{"formula": "Ni2RhPt8", "sg": "P-1, triclinic", "xc": "r²SCAN", "states at Fermi level with spin-orbit coupling [per eV per atom]": 1.15, "cohesive energy with spin-orbit coupling [eV/atom]": 5.10}
{"formula": "Ta6NbFe5", "sg": "Immm", "xc": "r²SCAN", "volume [Å³/atom]": 14.9}
{"formula": "C26H42Cl4N4O", "sg": "P1, triclinic", "xc": "r²SCAN+rVV10", "electrons per atom (filled shells, N 2p)": 3.3, "band centre from the valence band top (filled shells, N 2p) [eV]": -6.65, "electrons per atom (filled shells, Cl 3p)": 5.7, "band centre from the valence band top (filled shells, Cl 3p) [eV]": -0.45}
{"formula": "BaVMoO6", "sg": "C2", "xc": "r²SCAN+U", "magnetisation [T]": 0.089}